DFT results

crystal & symmetry & case & theory & remark & result \\
\hline
Ca2PtZn3Ga4 & P-4m2 & Zr-on-Ca substitution, 1 out of 8 & HSE06 hybrid DFT & - & density of states within about 0.4 eV of the Fermi energy 0.341 states/eV per atom \\
CaIrO3 & Cmcm & Se substituting for O (4-fold site), 1 in 18 & mBEEF & - & density of states within about 0.4 eV of the Fermi energy 0.506 states/eV per atom \\
Pt4Zn3Ga & Fmmm & - & r2SCAN meta-GGA & - & density of states within about 0.4 eV of the Fermi energy 0.202 states/eV per atom \\
Sr2Au4InSn3 & C222 & Pt substituting for Au (site 2 of 3), 1 in 12 & DFT (PBEsol) & - & density of states within about 0.4 eV of the Fermi energy 0.422 states/eV per atom \\
CaY2Cu2Al7 & C2/m & - & SG4 & - & density of states within about 0.4 eV of the Fermi energy 0.410 states/eV per atom \\
Au7Bi & Fm-3m & neutral H interstitial, 32-atom cell & DFT (PBEsol) & - & density of states within about 0.4 eV of the Fermi energy 0.322 states/eV per atom \\
ZrTaO4 & P2_1/c & - & r2SCAN meta-GGA & - & density of states within about 0.4 eV of the Fermi energy 0.473 states/eV per atom \\
Y2MnIr4Si3 & P-4m2 & neutral Y vacancy, 30-atom cell & HSE06 hybrid DFT & not the ground state & density of states within about 0.4 eV of the Fermi energy 0.333 states/eV per atom; spin polarization near the Fermi level 1.54 %; net spin magnetization integrated over the cell 12.56 μ_B; largest on-site spin moment 4.065 μ_B \\
monoclinic V6C5 & C2/m & neutral N in an interstitial position, 33-atom supercell & TM & - & density of states within about 0.4 eV of the Fermi energy 0.524 states/eV per atom \\
δ-Pd2Al3 & P-3m1 & Pb-on-Al substitution (11-fold site), 1 out of 27 & r²SCAN+SOC & - & density of states within about 0.4 eV of the Fermi energy 0.226 states/eV per atom \\
trigonal BaSi2 & P-3m1 & - & HSE06 hybrid DFT & - & density of states within about 0.4 eV of the Fermi energy 0.217 states/eV per atom \\
RhCoCu2Al6 & P3m1 & Hg-on-Al substitution (next to 6 Al, 1 Co, 1 Cu and 3 Rh), 1 out of 18 & DFT (PBEsol) & - & density of states within about 0.4 eV of the Fermi energy 0.386 states/eV per atom \\
SrRuO3 & I4/mcm & Ir substituting for Ru, 1 in 8 & vdW-DF-cx & - & density of states within about 0.4 eV of the Fermi energy 0.597 states/eV per atom; spin polarization near the Fermi level -14.98 %; net spin magnetization integrated over the cell 11.77 μ_B; largest on-site spin moment 1.119 μ_B \\
RhCuZn6 & Pmm2 & - & HSE06 hybrid DFT & - & density of states within about 0.4 eV of the Fermi energy 0.239 states/eV per atom \\
Pt5SnP & P4/mmm & neutral Sn monovacancy, 28-atom supercell & r2SCAN meta-GGA & - & density of states within about 0.4 eV of the Fermi energy 0.255 states/eV per atom \\
CaF2-type NiSi2 & - & Rh-on-Ni substitution, 1 out of 8 & optB88-vdW & - & density of states within about 0.4 eV of the Fermi energy 0.275 states/eV per atom \\